Calculated properties

## oxygen adsorbed on a single atomic layer of iridium on platinum (111)
PET-MAD (a learned potential) results
E_ads(O) at 1/4 ML: -3.40 eV
adsorption energy of oxygen on increasing the coverage from 1/4 to 1/2 ML: -2.80 eV
ΔE_ads(O, 1/2 → 1 ML): -1.65 eV
ν_⊥(O) at 1/4 ML: 459 1/cm

## monolayer V/Cu(111) surface with adsorbed oxygen
PET-MAD (a learned potential) results
E_ads(O) at 1/4 ML: -6.11 eV
adsorption energy of oxygen on increasing the coverage from 1/4 to 1/2 ML: -5.36 eV
ΔE_ads(O, 1/2 → 1 ML): -3.99 eV
ν_⊥(O) at 1/4 ML: 564 1/cm

## O/Al(1 ML)/Hf(0001) (ε = -2.5%)
PET-MAD (a learned potential) results
E_ads(O) at 1/4 ML: -5.62 eV
adsorption energy of oxygen on increasing the coverage from 1/4 to 1/2 ML: -5.80 eV
ΔE_ads(O, 1/2 → 1 ML): -6.18 eV
ν_⊥(O) at 1/4 ML: 251 1/cm

## O/Ir(111) (ε = +1%)
HSE06 (our DFT code, free layers: 2, k points: 12, layers: 6) results
E_ads(O) at 1/4 ML: -1.66 eV
work function shift at 1/4 ML coverage: 0.32 eV

## O/Cu(111) (ε = +5%)
r2SCAN (VASP, four layers) results
E_ads(O) at 1/4 ML: -1.95 eV
work function shift at 1/4 ML coverage: 0.97 eV
ν_⊥(O) at 1/4 ML: 415 1/cm

## O/Os(1 ML)/W(110) (ε = -3%)
BEEF-vdW (Quantum ESPRESSO) results
E_ads(O) at 1/4 ML: -2.98 eV
adsorption energy of oxygen on increasing the coverage from 1/4 to 1/2 ML: -1.79 eV
ΔE_ads(O, 1/2 → 1 ML): -1.86 eV
work function shift at 1/4 ML coverage: 0.00 eV
ν_⊥(O) at 1/4 ML: 476 1/cm

## O/Be(1 ML)/Pd(111) (ε = -1%)
PET-MAD (a learned potential) results
E_ads(O) at 1/4 ML: -6.80 eV
adsorption energy of oxygen on increasing the coverage from 1/4 to 1/2 ML: -6.26 eV
ΔE_ads(O, 1/2 → 1 ML): -6.16 eV
ν_⊥(O) at 1/4 ML: 547 1/cm

## O on Os–Rh–Os(0001) under +3% strain
PET-MAD (a learned potential) results
E_ads(O) at 1/4 ML: -4.30 eV
adsorption energy of oxygen on increasing the coverage from 1/4 to 1/2 ML: -3.55 eV
ΔE_ads(O, 1/2 → 1 ML): -2.90 eV
ν_⊥(O) at 1/4 ML: 480 1/cm